First-principles data

* Ca2CuO3 (space group Immm): TASK density of states within about 0.4 eV of the Fermi level 0.118 states/eV per atom
* Hf4In2BN (space group P-3m1), Si incorporated on the In sublattice (Si_In), 1 in every 8 substituted: r2SCAN density of states within about 0.4 eV of the Fermi level 0.352 states/eV per atom
* perovskite Ti3AlC, Nb incorporated on the Al sublattice (Nb_Al), 25% Nb-doped: r2SCAN density of states within about 0.4 eV of the Fermi level 0.658 states/eV per atom
* AuInSn (space group P6_3mc), neutral In vacancy (V_In), 24-atom host supercell: r²SCAN+SOC density of states within about 0.4 eV of the Fermi level 0.393 states/eV per atom
* YPdBC (space group P4/nmm), neutral B-on-C antisite defect (B_C), 32-atom host supercell: r²SCAN+rVV10 density of states within about 0.4 eV of the Fermi level 0.201 states/eV per atom
* Ba2LaFe3O9 (space group P-3m1), neutral Fe vacancy (site 1 of 2), 45-atom cell: PBEsol density of states within about 0.4 eV of the Fermi level 0.266 states/eV per atom, spin polarisation near the Fermi level -42.04 %, net spin moment of the cell 26.28 μB, largest spin moment on one atom 3.021 μB
* La2Au2Al (space group P4/mbm), neutral La vacancy, 30-atom cell: HSE06 density of states within about 0.4 eV of the Fermi level 0.603 states/eV per atom
* Hf3Ni7 (space group P-1), Ti substituting for Hf (12-fold site), 16.7% Ti: r²SCAN+SOC density of states within about 0.4 eV of the Fermi level 0.669 states/eV per atom